* monoclinic Zr2S3Se (No. 6): PET-OMAD-S (machine-learned potential) (remark: doubtful: it includes the strain energy of another functional's geometry) energy of formation -1.53 eV/atom
* BaRuO4 (I41/a): SevenNet-0 (machine-learned potential) (remark: not the ground state) energy of formation -1.68 eV/atom
* trigonal Pt2Mg3 (No. 164): AM05 energy of formation -0.59 eV/atom
* cubic AlYAg2 (No. 225): HSE06 hybrid DFT energy of formation -0.37 eV/atom
* MgTl2HfTe4 (P42/mcm): TM energy of formation -0.49 eV/atom
* hexagonal BaHgSn (No. 194): SevenNet-0 (machine-learned potential) energy of formation -0.63 eV/atom
* trigonal Hg2SnS2Te (No. 156): SCAN (remark: doubtful: it includes the strain energy of another functional's geometry) energy of formation -0.09 eV/atom
* monoclinic Ag2ZnSnS3Te (No. 8), ordered Cm structure with 67% unlike-atom pairs: DFT-LDA (remark: doubtful: it includes the strain energy of another functional's geometry) energy of formation -0.30 eV/atom